In(NMe2)3 adsorbed on bare β-Ga2O3(010), coverage 0.73 per nm², intact
functional: r2SCAN+rVV10
remark: the surface is metastable, as it has a lower form
shortest adsorbate–surface In–O distance: 2.08 Å
shortest adsorbate–surface N–Ga distance: 1.98 Å
largest Δr(In–N) upon adsorption: 0.365 Å
largest Δr(C–N) upon adsorption: 0.038 Å
largest Δr(C–H) upon adsorption: -0.011 Å

InMe3 adsorbed on bare anatase TiO2(101), intact molecule, surface coverage 0.86 nm^-2
functional: r2SCAN+rVV10
shortest adsorbate–surface In–O distance: 2.35 Å
largest Δr(In–C) upon adsorption: 0.022 Å

InCl$_3$ adsorbed on silanol-terminated α-cristobalite SiO$_2$(101), 4.9 single (non-geminal) silanols per nm², intact molecule, surface coverage 0.61 nm^-2
functional: r2SCAN+rVV10
shortest adsorbate–surface In–O distance: 2.21 Å
minimum H-bond length, surface O-H···Cl (H···acceptor distance): 2.25 Å
largest Δr(In–Cl) upon adsorption: 0.050 Å